First-principles data

H_i in a-In-Zn-O (In:Zn = 1:5), mean value over samples | HSE06 + transition-state theory with r2SCAN prefactors (remark: a learned potential made the glass; the activation energy is too high, to judge by measurements) | diffusion activation energy of the defect (charge state +1, 100–400 °C): 1.13 eV
gas-phase reaction ScCl3 → ScCl2 + Cl | a collision-limit estimate on ωB97M(2)//PBE0-D3(BJ) (remark: not checked against measurements) | log10 of the upper limit to the high-pressure-limit rate constant (s⁻¹) at 200 °C: -37.6 | log10 of the upper limit to the high-pressure-limit rate constant (s⁻¹) at 300 °C: -28.0 | log10 of the upper limit to the high-pressure-limit rate constant (s⁻¹) at 400 °C: -21.3
bilayer of MoSSe (Se-Mo-S from the bottom) on MoSSe (S-Mo-Se from the bottom) sliding from AbA BaB to AbA CbC stacking, bottom-up stacking notation, uppercase anions | rev-vdW-DF2 (remark: not checked against measurements) | lattice parameter fixed to that of the isolated monolayer: 3.228 Å
F-covered Si0.5Ge0.5(100) surface (2×1, 1 F on each dimer atom), etch step (*Si)SiF3 + HF(g) → *SiH + SiF4(g) (HF breaking the last Si-Si back bond; once the site has reacted with 2 F2), on the Si atom starting with three Si–F bonds (1.56, 1.58, 1.59 Å) and one Si–Si bond (2.34 Å), rupture of the 2.34 Å bond, 1.22 nm² per cell | HSE06-D3(BJ)//r2SCAN+rVV10 (remark: its k-points omit Γ, so the gap may be too wide; may include the relief of strain in an etched pit; one random arrangement of the alloy; other bonds change too) | calculated gap between the highest occupied and lowest unoccupied levels of the thin slab, surface states included, after the step and loss of any gaseous product: 2.06 eV | E_HOMO − E_vac of the slab (after the step, any gaseous product desorbed): -7.41 eV | lowest unoccupied eigenvalue of the reacted slab, referenced to the vacuum level, with no gas-phase products present: -5.35 eV